Ta4Pt (I4/m), (100) surface, 10.6 Å film
functional: r2SCAN meta-GGA
surface energy: 2.6 J m-2

strontium nickel germanide SrNiGe₂ (Cmmm, #65), (100) face, 8.3-Å-thick slab
functional: r2SCAN meta-GGA
remark: doubtful: the cells may differ in a second way, such as a distortion that only some of them made, so their differences needn't come from the stated change
surface energy: 0.9 J m-2

intermetallic Zr₃Au₂Zn₄ (C2/m, #12), (001) face, 21.0-Å-thick slab
functional: BEEF-vdW
remark: doubtful: it includes the strain energy of another functional's geometry
surface energy: 1.3 J m-2

hafnium telluride HfTe (P6̄m2, #187), (112̄0) face, 9.2-Å-thick slab
functional: TM
remark: doubtful: it includes the strain energy of another functional's geometry
surface energy: 1.3 J m-2

As₄GeSnZn₂ (I4̄, #82), (100) face, 8.6-Å-thick slab
functional: HSE06 hybrid DFT
surface energy: 0.9 J m-2

intermetallic IrRhCoAl₃ (P4mm, #99), (110) face, 4.2-Å-thick slab
functional: DFT-LDA
remark: doubtful: it includes the strain energy of another functional's geometry
surface energy: 2.7 J m-2

Ta3Pd (Cmmm), (010) surface, 11.0 Å film
functional: DFT (PBEsol)
surface energy: 2.5 J m-2

intermetallic TiV₆Mn₂ (C2/m, #12), (100) face, 8.8-Å-thick slab
functional: r2SCAN+rVV10
surface energy: 3.7 J m-2